Simulation summary

Formula; Symmetry; Functional; Result
Al2CeGe2; P-3m1; r2SCAN meta-GGA; "EFG Vzz (Al) -0.41 ×10²¹ V/m²; ηQ(Al) 0.10; absolute value of the nuclear quadrupole coupling constant of aluminum 1.47 MHz; highest ν_NQR(Al) 0.440 MHz; EFG Vzz (Ge) -2.34 ×10²¹ V/m²; ηQ(Ge) 0.15"
RbLiRe2O8; C2/m; r2SCAN meta-GGA; "EFG Vzz (Rb) 5.57 ×10²¹ V/m²; ηQ(Rb) 0.58; absolute value of the nuclear quadrupole coupling constant of rubidium 18.0 MHz; highest ν_NQR(Rb) 9.48 MHz; EFG Vzz (Li) 0.27 ×10²¹ V/m²; ηQ(Li) 0.24"
CaCrO5P; C2/c; r2SCAN+U; "EFG Vzz (Ca) -6.18 ×10²¹ V/m²; ηQ(Ca) 0.94; absolute value of the nuclear quadrupole coupling constant of calcium 6.09 MHz; highest ν_NQR(Ca) 1.18 MHz; EFG Vzz (Cr) -16.3 ×10²¹ V/m²; ηQ(Cr) 0.03"
FeMn3N4; I-42m; r2SCAN meta-GGA; "EFG Vzz (Fe) 0.18 ×10²¹ V/m²; ηQ(Fe) 0.00; EFG Vzz (N) -1.22 ×10²¹ V/m²; ηQ(N) 0.06; absolute value of the nuclear quadrupole coupling constant of nitrogen 0.605 MHz; highest ν_NQR(N) 0.463 MHz"